Within r²SCAN, orthorhombic Ga6Mn2P (Cmm2) is found to have a crystal density of 5.91 g/cm³, a formation energy with respect to competing phases of 55 meV/atom, an atomisation energy per atom of 3.18 eV atom⁻¹ and a D(E_F) of 0.25 per eV per atom. monoclinic MoTa2O7 (P21/c) was studied in r²SCAN+U+rVV10, where its crystal density equals 8.08 g/cm³, its formation energy with respect to competing phases equals 5 meV/atom and its D(E_F) equals 0.02 per eV per atom. Within r²SCAN, orthorhombic AlCu5O4 (Pnna) is found to have a crystal density of 5.86 g/cm³, a formation energy with respect to competing phases of 142 meV/atom, an atomisation energy per atom of 4.52 eV atom⁻¹ and a D(E_F) of 0.11 per eV per atom. Within r²SCAN+rVV10, triclinic RuAu2O6 (P-1) is found to have a crystal density of 7.33 g/cm³, a formation energy with respect to competing phases of 88 meV/atom and an atomisation energy per atom of 3.92 eV atom⁻¹. Within r²SCAN+rVV10, CuInO(AsO4) (Pnma) is found to have a crystal density of 5.50 g/cm³, a formation energy with respect to competing phases of 49 meV/atom and an atomisation energy per atom of 4.41 eV atom⁻¹. orthorhombic SnZnN2 (Pmc21) was studied in r²SCAN+rVV10, where its crystal density equals 6.61 g/cm³, its formation energy with respect to competing phases equals -107 meV/atom and its atomisation energy per atom equals 3.84 eV atom⁻¹. Within r²SCAN, orthorhombic Cr4Ta2SiC4P (Pmma) is found to have a crystal density of 8.33 g/cm³, a formation energy with respect to competing phases of 70 meV/atom, an atomisation energy per atom of 6.01 eV atom⁻¹ and a D(E_F) of 0.48 per eV per atom. cubic TaSi (P213) was studied in r²SCAN, where its crystal density equals 11.00 g/cm³, its formation energy with respect to competing phases equals 118 meV/atom, its atomisation energy per atom equals 6.77 eV atom⁻¹ and its D(E_F) equals 0.30 per eV per atom. Na2MgPb (Cmcm) was studied in r²SCAN, where its crystal density equals 3.83 g/cm³, its formation energy with respect to competing phases equals 71 meV/atom, its atomisation energy per atom equals 1.85 eV atom⁻¹ and its D(E_F) equals 0.11 per eV per atom. monoclinic V3Hf4Na2N9 (C2/m) was studied in r²SCAN, where its crystal density equals 8.89 g/cm³, its formation energy with respect to competing phases equals 117 meV/atom, its atomisation energy per atom equals 6.15 eV atom⁻¹ and its D(E_F) equals 0.08 per eV per atom. SrIn2ZrN4 (R-3m) was studied in r²SCAN, where its crystal density equals 6.33 g/cm³, its formation energy with respect to competing phases equals 185 meV/atom and its atomisation energy per atom equals 4.58 eV atom⁻¹. Within r²SCAN, monoclinic Rh3ScO6 (Pc) (no spin) is found to have a crystal density of 7.20 g/cm³ and an atomisation energy per atom of 5.35 eV atom⁻¹. Within r²SCAN+rVV10, rhombohedral CdTh5As2Se2 (R-3m) is found to have a crystal density of 9.54 g/cm³, a formation energy with respect to competing phases of 89 meV/atom, an atomisation energy per atom of 5.76 eV atom⁻¹ and a D(E_F) of 0.67 per eV per atom. Within r²SCAN, hexagonal InFe2Th2 (P-6m2) is found to have a crystal density of 9.37 g/cm³, an atomisation energy per atom of 4.72 eV atom⁻¹ and a D(E_F) of 0.737 per eV per atom. Within r²SCAN, cubic Laves phase Pt2La is found to have a crystal density of 14.68 g/cm³, a formation energy with respect to competing phases of 10 meV/atom, an atomisation energy per atom of 6.25 eV atom⁻¹ and a D(E_F) of 0.30 per eV per atom. tetragonal Sn2La4O (I4/mmm) was studied in r²SCAN, where its crystal density equals 6.39 g/cm³, its formation energy with respect to competing phases equals 34 meV/atom, its atomisation energy per atom equals 5.06 eV atom⁻¹ and its D(E_F) equals 0.47 per eV per atom. Within r²SCAN+rVV10, trigonal Co3NiS4 (P-3m1) is found to have a crystal density of 5.50 g/cm³, a formation energy with respect to competing phases of 12 meV/atom, an atomisation energy per atom of 4.51 eV atom⁻¹ and a D(E_F) of 0.42 per eV per atom. In experiments on MoFeO4 (C2/m), the density is 4.368 g/cm³ (β (MnMoO4 type, monoclinic), X-ray density). β-MoFeO4 (C2/m) was studied in r²SCAN+U, where its crystal density equals 4.33 g/cm³ and its formation energy with respect to competing phases equals 19 meV/atom. tetragonal BiInNb3 (P4/nmm) was studied in r²SCAN+rVV10, where its crystal density equals 9.43 g/cm³, its formation energy with respect to competing phases equals 34 meV/atom, its atomisation energy per atom equals 5.16 eV atom⁻¹ and its D(E_F) equals 0.62 per eV per atom. Within r²SCAN, orthorhombic FeSi3 (Cmce) is found to have a crystal density of 4.44 g/cm³, a formation energy with respect to competing phases of 306 meV/atom, an atomisation energy per atom of 4.57 eV atom⁻¹ and a D(E_F) of 0.32 per eV per atom. tetragonal BeMn2Si3 (P4mm) was studied in r²SCAN, where its crystal density equals 5.34 g/cm³, its formation energy with respect to competing phases equals 6 meV/atom and its atomisation energy per atom equals 4.31 eV atom⁻¹. Within r²SCAN, orthorhombic Sc2YNdO6 (Pmc21) is found to have a crystal density of 5.52 g/cm³ and a formation energy with respect to competing phases of 13 meV/atom. Within r²SCAN+U, monoclinic CrGaFe2O6 (Cm) is found to have a crystal density of 5.05 g/cm³. Measurements on NiO2H (β) find a density of 4.62 g/cm³ (powder, X-ray diffraction). Within r²SCAN+rVV10, monoclinic NiO2H (Cm) is found to have a crystal density of 4.74 g/cm³, a formation energy with respect to competing phases of 39 meV/atom and an atomisation energy per atom of 4.30 eV atom⁻¹.